Computed values

gaseous NbCl3I2 / ωB97X-D3(BJ) / molecular dipole moment 0.66 D
HfZrO4 (space group Pc), Si on Hf's site next to a vacancy of O, polar orthorhombic phase, Hf and Zr in alternate (001) planes, charge +2, at a 3-fold site of O, C1 symmetry / RPBE at r2SCAN's lattice / average distance between the defect Si atom and 4 neighboring O atoms 1.696 Å
bare TiN(100) surface, one impact of a neutral 5 eV F atom, normal incidence, impact line 1.08 Å from a top N atom and 1.12 Å from a Ti atom 0.2 Å below the top, slab at 0 K / r2SCAN molecular dynamics (remark: the total energy wasn't well conserved; one trajectory, not a mean) / final kinetic energy of the remaining atoms after 310 fs 3.61 eV / ΔE_pot at end of run (310 fs) -1.62 eV / heat carried away to the surrounding material via damping during the entire 310 fs simulation 2.91 eV
Ar at the Σ7 (321)[-111] symmetric tilt grain boundary in bcc Mo, one solute atom per 0.93 nm² / r²SCAN (remark: not checked against measurements) / FS segregation energy with the solute in its most stable site on either fracture surface, substitutional site in bulk Mo as zero (negative = bound) -8.57 eV
zircon-type ZrSiO4, P_Si, spin state with total moment 1 μB for defect charge -2 and 0 μB for defect charge -3, metastable form of the defect at charge -2 / HSE (remark: it has rearranged away from the named sites; one charge is never the lowest (negative U); such values missed their lab check) / structural relaxation energy of the q = -2 state from the atomic positions of the q = -3 state 1.42 eV / Huang–Rhys factor in charge state -2, starting from the geometry of charge state -3 47 / effective phonon energy ħΩ in charge state -2, along the -2/-3 configuration coordinate 26 meV / structural relaxation energy of the q = -3 state from the atomic positions of the q = -2 state 1.59 eV / Huang–Rhys factor in charge state -3, starting from the geometry of charge state -2 38 / effective phonon energy ħΩ in charge state -3, along the -2/-3 configuration coordinate 37 meV
Al4Sb3As (space group P-43m, cubic), Ru_i, chemically ordered alloy / DD-RSH-CAM (remark: a lower state may be missing; this method missed its lab check) / minimum stable charge state 0.00 e
a-Zn2SiO4, reaction Zn-O + HF → Zn-F + H-O of one molecule with one Zn-O bond, at one representative 1.95 Å Zn–O bond, attacked Zn coordinated by 4 O, leaving O by 1 Si and 2 Zn at 109° and 135° to that bond / r2SCAN on r2SCAN+rVV10 geometries (remark: barely checked against measurements; a learned potential made the glass; other bonds change too; probably about 0.2 eV too low, to judge by coupled cluster on molecules; the search is unsure in glasses with a metal; includes the molecule's move from another atom, where it may react more easily; the attacked bond doesn't fully break; a higher saddle may lie on the way) / activation energy E_a from the lowest-energy pre-reaction state at the bond 0.98 eV
aqueous-phase HCl attack that cleaves the Ge–O bond of the Ge-silicate model cluster GeF3-OSi(OH)3, associative mechanism, 3 additional explicit waters, preformed etchant complex at 1 mol/L / LC-ωPBE-D3(BJ)/SMD//B3LYP-D4 (remark: this method missed its lab check) / Gibbs free energy of the fifth transition state (Ge–O bond cleavage) relative to the separated reactants at 25 °C -7.2 kJ mol⁻¹ / ΔG_PC relative to isolated reactants (T = 25 °C) -38.5 kJ mol⁻¹